Simulation summary

Si4C3Sn in R3m, neutral Si vacancy (next to 4 C), 32-atom cell by DFT-r2SCAN => DOS within ~0.4 eV of E$_F$ 0.195 states/eV per atom
tetragonal LaRuPdSi$_2$ in I$\bar{4}$m2, Zr$_\text{La}$, substitution level 1/9 by DFT-PBEsol => DOS within ~0.4 eV of E$_F$ 0.533 states/eV per atom
monoclinic Ca$_3$IrNi$_6$B$_2$ in C2/m by DFT-r2SCAN => DOS within ~0.4 eV of E$_F$ 0.511 states/eV per atom
hexagonal SrAu$_3$Ga$_2$ in P6/mmm by DFT-HSE06 (remark: doubtful) => DOS within ~0.4 eV of E$_F$ 0.362 states/eV per atom
tetragonal In$_5$Sn$_3$ in P4/mmm by DFT-r2SCAN => DOS within ~0.4 eV of E$_F$ 0.448 states/eV per atom
La4SbP2Se in P2/m, As substituting for P (site 1 of 2), 1 in 8 by DFT-HSE06 => DOS within ~0.4 eV of E$_F$ 0.257 states/eV per atom
monoclinic CaLa$_2$SnN in P2/m, C$_\text{N}$, substitution level 1/6 by r2SCAN+D3(BJ)-ATM => DOS within ~0.4 eV of E$_F$ 0.406 states/eV per atom
hexagonal Ti$_3$C$_2$As in P6$_3$/mmc by r2SCAN+D3(BJ) => DOS within ~0.4 eV of E$_F$ 0.418 states/eV per atom
tetragonal Hf$_2$CoAl$_8$ in P4/mmm, Zr$_\text{Hf}$, substitution level 1/8 by DFT-PBEsol => DOS within ~0.4 eV of E$_F$ 0.383 states/eV per atom
trigonal Nb$_3$Co$_8$Pt in P3m1, Mo$_\text{Nb}$ (next to 12 Co, 1 Nb and 3 Pt), substitution level 1/9 by DFT-PBEsol (remark: not the ground state) => DOS within ~0.4 eV of E$_F$ 1.315 states/eV per atom, degree of spin polarisation around E$_F$ -6.96 %, net spin magnetisation per cell 5.678 Bohr magnetons, highest spin moment of any atom 0.722 Bohr magnetons
tetragonal Ti$_2$Mn$_2$Ir$_2$ZnAl in P$\bar{4}$m2, neutral V$_\text{Al}$, 32-atom supercell by DFT-r2SCAN (remark: doubtful) => DOS within ~0.4 eV of E$_F$ 0.617 states/eV per atom, degree of spin polarisation around E$_F$ -4.65 %, net spin magnetisation per cell 29.8 Bohr magnetons, highest spin moment of any atom 3.952 Bohr magnetons
orthorhombic RuSb (010) surface in Pnma, 5.7 Å thin film by DFT-r2SCAN => DOS within ~0.4 eV of E$_F$ 1.086 states/eV per atom
tetragonal MgY$_2$CoC in P4/mmm, Pd$_\text{Co}$, doped with 16.7% palladium by vdW-DF3-opt2 => DOS within ~0.4 eV of E$_F$ 0.625 states/eV per atom
orthorhombic Ti$_5$Ta$_2$Pd in Fmm2 by DFT (LDA) => DOS within ~0.4 eV of E$_F$ 1.390 states/eV per atom
Ir2CoGa4 in R-3m, neutral Ir-on-Ga antisite (11-fold site), 28-atom cell by DFT-r2SCAN => DOS within ~0.4 eV of E$_F$ 0.531 states/eV per atom
B2 VRu in Pm$\bar{3}$m, Lu$_\text{V}$, doped with 25% lutetium by DFT-HSE06 => DOS within ~0.4 eV of E$_F$ 0.474 states/eV per atom
Ca4AuGa3 in Pmm2, neutral Au-on-Ga antisite (site 2 of 3), 32-atom cell by r2SCAN+rVV10+SOC => DOS within ~0.4 eV of E$_F$ 0.639 states/eV per atom
cubic Pu$_4$Sb$_3$P in Pm$\bar{3}$m by HSE12s => DOS within ~0.4 eV of E$_F$ 0.471 states/eV per atom, degree of spin polarisation around E$_F$ 78.75 %, highest spin moment of any atom 5.049 Bohr magnetons
Hf4AuS8 in I-4m2 by DFT-PBEsol => DOS within ~0.4 eV of E$_F$ 0.299 states/eV per atom
Ba2Au4ZnGa3 in C222, Al substituting for Ga (4-fold site), 1 in 9 by DFT-HSE06 => DOS within ~0.4 eV of E$_F$ 0.458 states/eV per atom
tetragonal Ru$_2$Al$_3$ in I4/mmm, Cu$_\text{Al}$ (next to 6 Al and 8 Ru), substitution level 1/15 by DFT-HSE06 => DOS within ~0.4 eV of E$_F$ 0.219 states/eV per atom
trigonal Ba$_5$V$_5$O$_{14}$ in P$\bar{3}$m1, Bi$_\text{V}$ (site 2 of 3), substitution level 1/5 by DFT-r2SCAN => DOS within ~0.4 eV of E$_F$ 0.178 states/eV per atom, highest spin moment of any atom 1.225 Bohr magnetons
tetragonal PtNi$_3$Al$_4$ in I4/mmm, neutral V$_\text{Al}$ (next to 6 Al, 6 Ni and 2 Pt), 32-atom supercell by TASK => DOS within ~0.4 eV of E$_F$ 0.409 states/eV per atom
hexagonal Laves phase TaV$_2$, neutral Vac$_\text{Ta}$, 36-atom supercell by DFT-PBEsol => DOS within ~0.4 eV of E$_F$ 1.113 states/eV per atom